## AgCuRh$_2$O$_4$ (P$\bar{6}$m2)
r2SCAN+U results
magnetic moment: 0.0 μ_B/atom

## Cs$_2$Au$_2$CdP$_2$ (C2/m)
r2SCANh results
magnetic moment: 0.0 μ_B/atom

## Ti$_3$TaFe$_2$NiIrAs$_4$ (P222$_1$)
r²SCAN results
magnetic moment: 0.0 μ_B/atom

## Cs$_3$ReO$_5$ (P2$_1$2$_1$2$_1$)
r2SCAN0 results
magnetic moment: 0.0 μ_B/atom

## MnTiO$_4$ (I4$_1$md)
r2SCAN+U results
magnetic moment: 0.0 μ_B/atom

## alpha-PbO2-type magnesium difluoride
HSE results
magnetic moment: 0.0 μ_B/atom

## MnCoAl$_2$ (P4/mmm)
r²SCAN results
magnetic moment: 0.6 μ_B/atom

## TlLaHg$_6$Ti$_8$O$_{24}$ (Pm$\bar{3}$)
r2SCAN+rVV10 results
magnetic moment: 0.0 μ_B/atom

## Ti$_2$AsSe (P6$_3$/mmc)
r2SCAN+rVV10 results
magnetic moment: 0.0 μ_B/atom

## Sr2IrAl (R3m)
r2SCAN+rVV10 results
magnetic moment: 0.0 μ_B/atom

## MoRu$_2$Zn (Fm$\bar{3}$m)
HSE results
magnetic moment: 0.0 μ_B/atom

## HfTaNb$_2$C$_2$N$_2$ (I4/mmm)
r²SCAN results
magnetic moment: 0.0 μ_B/atom

## YSc$_2$Zr$_2$N$_5$ (R3m)
r²SCAN results
magnetic moment: 0.0 μ_B/atom

## CoGa (R$\bar{3}$)
r²SCAN results
remark: the magnetic order is undecided
magnetic moment: 0.2 μ_B/atom

## MoN2H2 (P63/mmc)
r2SCAN+rVV10 results
magnetic moment: 0.0 μ_B/atom

## Sc$_2$Hf$_5$N$_8$ (I4/mmm)
GGA-PBEsol results
magnetic moment: 0.0 μ_B/atom